Pt4Ta (space group I4/m, #87) was studied in HSE06, where its electronic DOS in a window of about ±0.2 eV centered on the Fermi energy equals 0.750 states/eV per atom.

Within PBEsol, the (10-10) surface of ScAuIn (space group P63/mmc) (16.5 Å film) is found to have an electronic DOS in a window of about ±0.2 eV centered on the Fermi energy of 0.612 states/eV per atom.

HfNiSi2 (space group P4/nmm, #129) was studied in PBEsol, where its electronic DOS in a window of about ±0.2 eV centered on the Fermi energy equals 0.578 states/eV per atom, its arithmetic mean of the Voigt and Reuss shear moduli equals 94.49 GPa, its Hill Young's modulus EH equals 234.2 GPa, its elastic stiffness c11 equals 258.8 GPa, its elastic stiffness c12 equals 100.3 GPa and its elastic stiffness c13 equals 107.2 GPa.

Within optB88-vdW, NbZr2 (space group P4/nmm, #129) is found to have an electronic DOS in a window of about ±0.2 eV centered on the Fermi energy of 1.474 states/eV per atom.